r²SCAN ΔSCF run on underdense amorphous InGaZnO4 of density 4.75 g/cm³, In atom (with a share of the trapped electrons; neighbours O at 2.07, 2.30 and 2.31 Å; nearest metal In at 2.80 Å; 1.41 Å from the defect) at an O vacancy with one H 3.0 Å away (charge -1; as H on metal; the missing O was bonded to 2 In and 1 Zn; the metals nearest to the vacant site are In at 1.4 Å, In at 2.4 Å, Zn at 2.6 Å, Ga at 3.1 Å and In at 3.7 Å) (remark: not checked against measurements; a learned potential made the glass; metals trap two of the electrons, and in HSE06 such forms are almost never as stable as charge +1; without the cell's charged background, about 0.2 eV higher per unit of positive charge) finished: XPS chemical shift ΔEb of the In 3d level relative to its mean in the defect-free film = -0.46 eV
LAK with a full core hole on r²SCAN geometries run on amorphous In-Ga-O with In:Ga = 1:1, O atom (neighbours Ga at 2.00 Å (which has 5 O), In at 2.09 Å (5 O), In at 2.13 Å (6 O)), quenched structure 7, no defects, broadening of 1 eV, energy axis shifted so the ZnO peak matches experiment (remark: not checked against measurements; a learned potential made the glass) finished: σ_peak (O K-edge absorption, 1st of 2 peaks) = 1.02 Mb, cross section at the 2nd of 2 maxima in the O K-edge NEXAFS = 0.70 Mb
r²SCAN+rVV10 run on polar orthorhombic (Pca21) Hf0.5Zr0.5O2 with Sn on 6.25% of the cation sites, clamped to the polar phase's (001) plane at -2% biaxial strain, in its own lowest orientation, one quasi-random Hf15Zr15Sn2O64 cell finished: cell volume normalized per cation site = 33.51 Å^3, σin-plane, mean (+ tensile, − compressive) = -0.4 GPa
HSE06 run on monoclinic HfO2 [P21/c], Mg on Hf's site next to S on O's site, charge +1, spin 1/2, on the O site with 3 Hf at a mean 2.08 Å, about C1 symmetry, nucleus: O with 3 Hf at 2.06 to 2.16 Å, 2.57 Å from the atom with the most spin (remark: this charge is never the stable one) finished: ¹⁷O A-tensor eigenvalue of smallest magnitude = -12.8 MHz, intermediate-magnitude principal value of the ¹⁷O hyperfine tensor = -12.9 MHz, largest-magnitude principal value of the ¹⁷O hyperfine tensor = -56.0 MHz, A_iso^core(¹⁷O) = 11.9 MHz
DD-PBE0 on HSE06 geometries run on alpha-quartz silicon dioxide [P3221], Ga–Cu defect pair (Ga_Si–Cu_i), charge -1, spin 1/2, about C1 symmetry, nucleus: Si with 4 O at 1.64 to 1.72 Å and 1 Cu at 2.34 Å, 2.34 Å from the atom with the most spin (remark: this charge is never the stable one) finished: Voronoi spin population of the atom = 0.226 electrons
HISS run on 4H-SiC [P63mc], Cl on C's site next to vanadium (V, which isn't a vacancy) on Si's site, on the quasi-cubic site of C and the quasi-cubic site of Si, net spin 1 μB at charge +3 and 2 μB at charge +2 (remark: this method missed its lab check) finished: E(3+/2+) - E_VBM = 0.64 eV, E_CBM - E(3+/2+) = 3.04 eV
r2SCAN run on InP (indium(III) phosphide) [F-43m], periodically ordered alloy containing 1 Al_In per 8 In lattice sites, neutral In7AlP8 supercell, space group F-43m, uniaxial tension along [111], all other stress components relaxed finished: d(Al–P) of the most stretched bond at tensile strain ε = 12.5% = 2.715 Å, d(Al–P) of the most stretched bond at tensile strain ε = 15% = 2.826 Å, d(Al–P) of the most stretched bond at tensile strain ε = 16.3% = 2.919 Å, d(Al–P) of the most stretched bond at tensile strain ε = 17.5% = 2.980 Å, d(Al–P) of the most stretched bond at tensile strain ε = 18.8% = 3.090 Å, d(Al–P) of the most stretched bond at tensile strain ε = 20% = 3.212 Å
ωB97M-V//ωB97X-D3(BJ) run on gas-phase dissociative electron attachment e⁻ + SnMe3(NiPr2) → SnMe2(NiPr2) + CH3⁻ (remark: not checked against measurements) finished: Eth (thermochemical, 0 K) = 2.80 eV
HSE06 run on hexagonal boron nitride, antisite N on the B sublattice (N_B), total magnetic moment 0 μB for q = 0 and 1 μB for q = -1 (remark: a lower electronic state was found; the same atoms are lower as another defect; such values missed their lab check) finished: Franck–Condon energy EFC in final charge state 0, from the ground-state geometry of initial charge state -1 = 2.35 eV
r²SCAN+rVV10 run on Si_1 on Pt(111) (remark: the program warned about an electronic state) finished: shortest distance to an Pt atom at the most stable adsorption site = 2.31 Å, zad − z_top(clean) at the lowest-energy site = 1.70 Å, Bader charge at the most stable site = 1.29 e, adatom spin moment magnitude (Hirshfeld) at the preferred adsorption site = 0.00 μ_B, hcp versus fcc hollow energy difference, hcp minus fcc = -0.004 eV
r2SCAN run on MoSi2 [I4/mmm], P trapped at a vacancy of Si, P next to 5 Mo and 9 Si, including the vacancy's formation, P taken from PH3 with release of H2, removed Si referred to the pure element (remark: not checked against measurements; vacancy energies converge slowly with the cell's size in this crystal) finished: solution energy without ZPE correction = 0.31 eV, ZPE-corrected solution energy = 0.12 eV
DD-PBE0 on HSE06 geometries run on HfZrO4 (HZO) [Pc], La–Sc defect pair (La_Hf–Sc_Hf), polar orthorhombic phase, Hf and Zr in alternate (001) planes, charge -1, spin 1/2, about C1 symmetry, nucleus: La with 8 O at 2.30 to 2.94 Å, part of the defect, 2.31 Å from the atom with the most spin (remark: this charge is never the stable one) finished: Voronoi spin population of the atom = 0.032 electrons